We ran r2SCAN on Al7Ca3Ni2 in #166 and found that its states at the Fermi level is 0.49 per eV per atom.
When Ba5Si in C2/m is calculated with r2SCAN, the states at the Fermi level is 0.59 per eV per atom.